orthorhombic PdSe2
functional: r²SCAN+rVV10
elongation of the equilibrium shape: 1.32
flatness of the equilibrium shape: 2.28
share of the equilibrium shape on its main form of face: 57 %
mean surface energy of the equilibrium shape: 0.42 J/m²
formation energy of a 5 nm particle: -0.222 eV per atom
sphericity of the equilibrium shape: 0.75

HgSbAs (R3m)
functional: r²SCAN+rVV10
remark: with most of the surface rearranged
elongation of the equilibrium shape: 1
flatness of the equilibrium shape: 1.65
share of the equilibrium shape on its main form of face: 34 %
mean surface energy of the equilibrium shape: 0.34 J/m²
formation energy of a 5 nm particle: 0.150 eV per atom